Calculated properties

With DFT-PBEsol, we obtain for the WMo2 (001) surface (#139) (14.1 Å film) an average nearest-neighbor distance ⟨d_NN⟩ of 2.671 Å, a slab thickness d between the centres of the outermost atoms of 12.28 Å and a minimum interatomic distance of 2.623 Å.